PBEsol gives NbTiN2 (P4/mmm, No. 123) (+1.6% strain along [001], no Poisson relaxation) (remark: doubtful: the k-mesh, or the interpolation on it, may be too coarse) a density of states within about 0.2 eV of the Fermi level of 0.474 states/eV per atom and a mean Fermi velocity of 7.502 10⁵ m/s.
rev-vdW-DF2 predicts that TaNF (P3m1) has a density of states within about 0.2 eV of the Fermi level of 0.863 states/eV per atom and a mean Fermi velocity of 2.135 10⁵ m/s.